Formula	Space group	Functional	Remark	Result
Sc2Pd3Ga	P-3m1	r2SCAN	metallic, and in good metals electrons carry most of the heat	bulk over shear modulus 7.69; longitudinal sound speed 4.40 km/s; transverse sound speed 1.47 km/s; mean sound speed 1.67 km/s; Debye temperature 195 K; minimum lattice thermal conductivity 0.63 W/(m K)
Mo3RhB3	Cmcm	r2SCAN	-	states at the Fermi level per eV per atom of its element (Mo 4d) 0.75; states at the Fermi level per eV per atom of its element (Rh 4d) 0.61; states at the Fermi level per eV per atom of its element (B 2p) 0.091
CoMn2O4	I41/amd	r2SCAN+U	-	distance to the next valence band of its spin 0.17 eV
Ba2BiFeO6	Fm-3m	r2SCAN+U	-	shear modulus 83.8 GPa; Young's modulus 210 GPa; Poisson ratio 0.25; density 7.47 g/cm³; hydrostatic bulk modulus 141 GPa; universal anisotropy index 0.07
Sr2CaPt4Sb3	P-4m2	r2SCAN	-	unscreened plasma energy of free electrons 3.63 eV; least unscreened plasma energy over polarisations 3.48 eV; lowest plasmon 13.23 eV; plasmonic quality −ε1/ε2 at 633 nm 0.10; sunlight absorbed by an opaque piece 50 %; daylight through a 10 nm film 40 %
YZrSn	P4/nmm	r2SCAN	-	interband ε2 (3 eV) 10; interband ε2 (5 eV) 9.9
GeIrSe	P21	r2SCAN	-	nearest neighbours (Ge–Ir) 2.40 Å; nearest neighbours (Ir–Se) 2.45 Å
SrCa2Ag6	P6/mmm	r2SCAN	-	elastic constant (C11) 91.9 GPa; elastic constant (C12) 59.3 GPa; elastic constant (C13) 29.0 GPa; elastic constant (C33) 43.5 GPa; elastic constant (C44) 18.5 GPa
RbCaRhCl6	P312	r2SCAN + spin-orbit coupling	-	valence spin splitting 72 meV; conduction spin splitting 1 meV
Ba2P7Cl	P21/m	r2SCAN+rVV10 shifted to the HSE06 gap	-	calculated onset above band gap 0.54 eV; onset of direct absorption at 10 per μm 2.87 eV; direct absorption at 589 nm 0.00 per μm; efficiency of an ideal solar cell 0.5 μm thick by direct absorption 8.3 %
barium tetraborate	Pmn21	r2SCAN	-	bulk over shear modulus 1.31; longitudinal sound speed 8.64 km/s; transverse sound speed 5.31 km/s; mean sound speed 5.86 km/s; Debye temperature 843 K; minimum lattice thermal conductivity 2.5 W/(m K)
CaLaSbTe	R3m	r2SCAN+rVV10	-	shear modulus 28.1 GPa; Young's modulus 70.0 GPa; Poisson ratio 0.25; density 5.26 g/cm³; hydrostatic bulk modulus 46.1 GPa; universal anisotropy index 0.75
Cs4FeO3	P-1	r2SCAN+U+rVV10	-	largest spin moment within a sphere 3.21 μB
Rb2HgZn2Br6	P-1	r2SCAN+rVV10	-	energy above hull 55 meV/atom; cohesive energy 2.59 eV/atom; density 4.34 g/cm³; formation energy with spin-orbit coupling -1.245 eV/atom
Ba3Bi2Se6	C2/m	r2SCAN+rVV10	-	band centre from the valence band top (filled shells, Se 4p) -1.39 eV
Cs3PrAc2Se6	C2/m	r2SCAN+rVV10 shifted to the HSE06 gap	-	refractive index at 589 nm (perpendicular to the ab plane) 2.25; refractive index at 589 nm (along b) 2.36; refractive index at 589 nm (along a) 2.36
Y2Pd4AlGe3	P-4m2	r2SCAN	-	shear modulus 37.8 GPa; Young's modulus 103 GPa; Poisson ratio 0.36; density 7.75 g/cm³; hydrostatic bulk modulus 126 GPa; universal anisotropy index 0.53
CaLa3Mg	C2/m	r2SCAN	-	elastic constant (C44) 16.5 GPa; elastic constant (C55) 18.4 GPa; elastic constant (C66) 21.2 GPa; elastic constant (C15) 5.9 GPa; elastic constant (C25) -5.4 GPa; elastic constant (C35) -2.9 GPa
La3Pd4As4	Immm	r2SCAN	-	interband ε2 (0.5 eV) 31; interband ε2 (0.75 eV) 30; interband ε2 (1 eV) 23; interband ε2 (1.25 eV) 21; interband ε2 (1.5 eV) 14; interband ε2 (2 eV) 15
HfRhAl	P-62m	r2SCAN	-	permittivity at 633 nm (ε1) 7.5; permittivity at 633 nm (ε2) 23
C6H11AlCl2O	P-1	r2SCAN+rVV10	-	electrons per atom (filled shells, Al 3p) 0.8; band centre from the valence band top (filled shells, Al 3p) -2.82 eV; electrons per atom (filled shells, H 1s) 0.7; band centre from the valence band top (filled shells, H 1s) -3.30 eV; electrons per atom (filled shells, C 2p) 3.0; band centre from the valence band top (filled shells, C 2p) -3.09 eV
Mn5NiPd6	Immm	r2SCAN	-	energy of formation -0.45 eV per atom
ErPt3Al5	Pnma	r2SCAN	-	reflectance (450 nm) 45 %; reflectance (550 nm) 54 %; reflectance (633 nm) 63 %; reflectance (650 nm) 63 %
NH4NbO(C2O4)2·4H2O	P21/m	r2SCAN+rVV10	-	electron density of states mass 13 m_e; effective density of conduction states at 300 K 1.2e+21 per cm³; distance to the next conduction band 0.00 eV; hole mass 8.6 m_e; hole density of states mass 12 m_e; effective density of valence states at 300 K 1.1e+21 per cm³
KSmSiSe4	P21	r2SCAN+rVV10	-	energy of formation -1.44 eV per atom
LiBaCeS3	Cmcm	r2SCAN+rVV10 shifted to the HSE06 gap	-	calculated onset above band gap 0.60 eV; onset of direct absorption at 10 per μm 5.28 eV; direct absorption at 589 nm 0.00 per μm; efficiency of an ideal solar cell 0.5 μm thick by direct absorption 5.0 %
Sc2RhPtGa4	Amm2	r2SCAN	-	plasma frequency 4.54 eV; rms Fermi velocity 5.09 ×10⁵ m/s; resistivity times mean free path 13.0 ×10⁻¹⁶ Ω m²; lowest plasma frequency 3.97 eV; highest plasma frequency 5.11 eV; resistivity times mean free path along best axis 10.3 ×10⁻¹⁶ Ω m²
La2SnF8	C2/m	r2SCAN	-	energy above hull 64 meV/atom; cohesive energy 5.52 eV/atom; density 5.79 g/cm³; formation energy with spin-orbit coupling -3.868 eV/atom
La8RhPt5	I-4	r2SCAN	-	nearest neighbours (La–Rh) 2.85 Å; nearest neighbours (La–Pt) 2.91 Å
MnNpF6	Fm-3m	r2SCAN+U shifted to the HSE06 gap	-	onset of direct absorption at 10 per μm 4.17 eV; direct absorption at 589 nm 0.00 per μm; efficiency of an ideal solar cell 0.5 μm thick by direct absorption 0.0 %
KTbSnCl6	P-31c	r2SCAN+rVV10	-	nearest neighbours (Tb–Cl) 2.65 Å; nearest neighbours (Sn–Cl) 2.83 Å; nearest neighbours (K–Cl) 3.10 Å
La3Cu2Au4	C2/m	r2SCAN	-	states at Fermi level with spin-orbit coupling 0.65 per eV per atom